substitutional S on W sites at the (114)[1-10] symmetric tilt grain boundary of C11b-WSi2 (substituting for W 1.5 Å from the boundary plane, one solute atom per 0.82 nm²) was studied in r²SCAN (remark: not checked against measurements; the solute relaxes over 1 Å off that site), where its segregation energy from a substitutional site in bulk WSi2 (negative if bound) equals -1.80 eV.